DFT results

| crystal | symmetry | method | result |
|---|---|---|---|
| CaGdAgF6 | P-6 | r²SCAN | ab-plane effective electron mass 0.72 m0; electron effective mass along the c axis 0.75 m0 |
| MgCo2(PO4)2F2 | P-1 | r2SCAN+U | electron effective mass at 22° from [10−1] 46 m0 |
| KTl4I5 | Immm | r2SCAN+rVV10 | electron m* (∥ b) 0.34 m0; electron effective mass along [100] 0.38 m0; electron effective mass along the c axis 1.3 m0 |
| RbVH2Cl8 | P-1 | r2SCAN+rVV10 | m_e* at 16° from b 5.0 m0; m_n* at 18° to the bc-plane normal 6.8 m0; electron effective mass m_e* at 2° from the (001) normal 18 m0 |
| C6H15N3OP2 | P-3 | r2SCAN+rVV10 | ab-plane effective electron mass 1.8 m0; electron effective mass along the c axis 13 m0 |
| PbMnInBr5 | C2/c | r2SCAN+U+rVV10 | electron m* (∥ b) 0.69 m0; electron effective mass at 5° from [101] 0.79 m0; effective mass of electrons in the [10−1] direction 1.9 m0 |
| Ba3Ga3N5 | P-1 | r²SCAN | electron effective mass at 5° from [10−1] 0.21 m0; electron effective mass at 29° from [101] 0.28 m0; m_e* at 6° from b 0.30 m0 |
| Na2PuSbTe4 | P2/m | r2SCAN+rVV10 | electron m* (∥ b) 3.6 m0 |
| BaCu(SeO3)2 | Pmn2_1 | r²SCAN | electron effective mass along [100] 1.7 m0; electron effective mass along the c axis 3.6 m0 |
| SrZnOTe | Pnma | r²SCAN | electron m* (∥ b) 0.19 m0; electron effective mass along the c axis 0.23 m0; electron effective mass along [100] 0.31 m0 |
| Cu(H3PO4)2(H2PO4)2 | P-1 | r2SCAN+rVV10 | electron effective mass at 18° from [1−1−1] 30 m0 |
| Li2Ba2TeO6 | R-3m | r²SCAN | ab-plane effective electron mass 0.62 m0; electron effective mass along the c axis 0.40 m0 |
| C20H18B2N2O12 | P-1 | r2SCAN+rVV10 | electron effective mass at 15° from [101] 3.6 m0; electron effective mass at 10° from [10−1] 8.3 m0 |
| Nb2TeS3 | Pm | r2SCAN+rVV10 | electron m* (∥ b) 1.5 m0; electron effective mass along [100] 3.0 m0; effective electron mass along c* 44 m0 |
| Rb3Ac2InO6 | C2/m | r²SCAN | effective electron mass at 5° to the a direction 0.37 m0; electron m* (∥ b) 0.38 m0; electron effective mass m_e* at 5° from the (001) normal 0.42 m0 |
| LiGaMo2O8 | P-1 | r²SCAN | effective electron mass at 10° to the a direction 4.3 m0; electron effective mass m_e* at 13° from the (001) normal 9.5 m0; m_e* at 14° from b 22 m0 |